Ir substituting for Al at the Σ3 (111)[1-10] symmetric tilt grain boundary in CsCl-type IrAl, substituting on the most open Al site, one antisite atom per 0.62 nm² by r2SCAN (remark: not checked against measurements) => impurity segregation energy with respect to a substitutional lattice site in bulk IrAl (negative if bound) -1.39 eV